We ran HSE06 on HfNb6Cl18 (R-3) and found that its calculated band gap is 1.48 eV.
We ran HSE06 on TlGaCr2O8 (P-3m1) and found that its calculated band gap is 3.89 eV.
We ran r2SCAN+U on Ra2CoMoO6 (Fm-3m) and found that its calculated band gap is 2.37 eV.
When RhCu2Au (I4/mmm) is calculated with HSE06, the calculated band gap is 0.00 eV.